Calculated properties

Formula  Symmetry  Case  measured  Functional  Result
MgAl2O4  P3m1  -  MgAl2O4 (Fd-3m): density 3.58 g/cm³ (293 K), cohesive energy 6.101 eV per atom  DFT (r2SCAN)  density 3.57 g/cm^3; E_hull (compound itself excluded from the hull) 24 meV/atom; cohesive energy Ec 6.12 eV atom⁻¹
Pt10Zn6B  Imm2  no spin  -  DFT (r2SCAN)  density 16.07 g/cm^3; cohesive energy Ec 4.72 eV atom⁻¹; electronic density of states at the Fermi level N(EF) 0.225 per eV per atom
HfZr2Sb2N2  R-3m  -  -  DFT (r2SCAN)  density 8.12 g/cm^3; E_hull (compound itself excluded from the hull) 174 meV/atom; cohesive energy Ec 5.86 eV atom⁻¹; electronic density of states at the Fermi level N(EF) 0.27 per eV per atom
In3GaN4  I-42m  -  -  DFT (r2SCAN)  density 6.76 g/cm^3; E_hull (compound itself excluded from the hull) 33 meV/atom; cohesive energy Ec 3.85 eV atom⁻¹
BiCu2O4  I41/a  -  -  DFT (PBEsol)  density 8.26 g/cm^3; E_hull (compound itself excluded from the hull) -41 meV/atom; electronic density of states at the Fermi level N(EF) 0.55 per eV per atom
BiMoO4Cl  C2/m  -  -  r2SCAN+D4  density 5.97 g/cm^3; E_hull (compound itself excluded from the hull) 69 meV/atom
BiAlHf2Ti4O16  P2/c  -  -  r2SCAN+rVV10  density 6.84 g/cm^3; E_hull (compound itself excluded from the hull) 34 meV/atom; cohesive energy Ec 6.66 eV atom⁻¹
LaAcN2  Pc  -  -  r2SCAN+rVV10  density 8.21 g/cm^3; E_hull (compound itself excluded from the hull) 1 meV/atom; cohesive energy Ec 5.89 eV atom⁻¹
Cu3Ga2IrO6  P63/mcm  -  -  DFT (r2SCAN)  density 7.57 g/cm^3; E_hull (compound itself excluded from the hull) 46 meV/atom; cohesive energy Ec 4.67 eV atom⁻¹
USc6C6  R-3  -  -  DFT (r2SCAN)  density 5.04 g/cm^3; E_hull (compound itself excluded from the hull) 27 meV/atom; cohesive energy Ec 6.38 eV atom⁻¹
Ga2S3  I-4  -  Ga2S3 (Cc): cohesive energy 3.92 eV per atom (heats of formation); Ga2S3 (α, monoclinic, Cc): density 3.74 g/cm³  r2SCAN+rVV10  density 3.47 g/cm^3; E_hull (compound itself excluded from the hull) 13 meV/atom; cohesive energy Ec 3.86 eV atom⁻¹
Ag2MgSiSe3S  Cm  -  -  DFT (r2SCAN)  density 4.61 g/cm^3; E_hull (compound itself excluded from the hull) 53 meV/atom; cohesive energy Ec 3.47 eV atom⁻¹